DFT results

[hybrid DFT (HSE06)] MgCdSe2 [P-4m2]: computed energy gap = 2.46 eV
[DFT (r2SCAN)] TiNb3O4 [Pm-3n]: net magnetization = 0.00 μB/atom
[DFT (r2SCAN)] Nb4AlC2 [Cmcm]: B0 = 215 GPa
[hybrid DFT (HSE06)] orthorhombic O3 W1 [Amm2]: computed smallest direct gap = 3.94 eV; vs experiment: O3 W1 (P21/c): smallest direct gap = 3.5 eV (direct optical gap, photoelectrochemical)
[hybrid DFT (HSE06)] monoclinic Ba11 Sb4 Te5 [Cc]: computed smallest direct gap = 1.74 eV, computed band gap in the presence of spin-orbit coupling = 1.56 eV
[DFT (r2SCAN)] TbZr2Te4 [C2/m]: ΔEf = -1.24 eV atom⁻¹
[DFT (r2SCAN)] (001)-oriented γ-TiAl surface [P4/mmm]: γ_surf = 2.31 J/m²
[r²SCAN with the RPA's correction] rhombohedral Hf1 N2 Y1 [R-3m], neutral N vacancy: RPA-corrected vacancy formation energy of the most electronegative element = 4.25 eV
[DFT (r2SCAN)] cubic Ga1 Ge1 Ni6 [Fm-3m]: ΔEf = -0.26 eV atom⁻¹
[r²SCAN+rVV10] rhombohedral ordered CoSb1.5As1.5 [R-3]: mass per unit volume = 7.39 g/cc, signed distance to the hull of all other phases (positive above) = 17 meV atom⁻¹, E_coh = 3.66 eV atom⁻¹
[r²SCAN+rVV10] (010)-oriented orthorhombic Co1 Zr1 surface [Cmcm]: γ_surf = 1.84 J/m²
[r²SCAN+rVV10] CsKC14Bi6 [P6]: mass per unit volume = 5.57 g/cc, E_coh = 5.72 eV atom⁻¹, electronic DOS g(EF) = 0.368 per eV per atom
[DFT (r2SCAN)] Ra3Ba13O16 [Im-3m]: atomic volume = 21.7 Å³ per atom
[r²SCANh] monoclinic Ga15 La8 O36 Sb1 [Cm]: net magnetization = 0.00 μB/atom
[r²SCANh] NiTi(BO3)2 [R-3]: ΔEf = -2.61 eV atom⁻¹
[DFT (LDA)] monoclinic C8 Ca1 Hf15 N8 [Pm]: mass per unit volume = 12.99 g/cc, signed distance to the hull of all other phases (positive above) = 15 meV atom⁻¹, electronic DOS g(EF) = 0.17 per eV per atom